First-principles data

Calculations on CdBeSeTe [R3m] with evGW@r2SCAN yield a computed smallest direct gap of 1.703 eV.
With rVV10, we obtain for C22H10Cl4N2 [P-1] a computed smallest direct gap of 1.293 eV.
With AM05, we obtain for AlSb [F-43m] a computed smallest direct gap of 1.435 eV. Experiment gives AlSb (F-43m) a smallest direct gap of 2.22 eV (300 K, optical).
With HSE06+D3(BJ), we obtain for C4H8N10O8 [P-1] a computed smallest direct gap of 3.908 eV.